DFT results

Calculations on W transport along the (10$\bar{1}$1)/[1$\bar{2}$10] symmetric tilt grain boundary in hexagonal close-packed Ru with DFT-r2SCAN (remark: this method missed its lab check) yield a migration barrier of the W_Ru–V_Ru complex in the [1$\bar{2}$10] direction of 2.01 eV and a migration barrier of the W_Ru–V_Ru complex in the [10$\bar{1}$$\bar{2}$] direction of 2.59 eV.